DFT results

We ran HSE06 on W on Si's site in 3C-SiC in F-43m (neutral, 2 unpaired electrons) (remark: from a small supercell, whose images affect the defect strongly) and found that its W–C distance to the 4 nearest C neighbors is 2.02 Å and its W–C bond-stretching stiffness for each of the 4 C atoms closest to W is 13.6 eV/Å².